Cu$_3$Bi in Fm$\bar{3}$m | RPBE | density of states within about 0.2 eV of the Fermi level 0.363 states/eV per atom | mean Fermi velocity 7.614 10⁵ m/s
Pt2Ni2GeSi3 in Pm | GGA-PBE | density of states within about 0.2 eV of the Fermi level 0.281 states/eV per atom
FeNi$_5$ in P$\bar{3}$m1 | vdW-DF-C09 | density of states within about 0.2 eV of the Fermi level 1.400 states/eV per atom | spin polarisation near the Fermi level -73.83 % | largest spin moment on one atom 2.473 μB
bcc In | WC | density of states within about 0.2 eV of the Fermi level 0.458 states/eV per atom | mean Fermi velocity 15.21 10⁵ m/s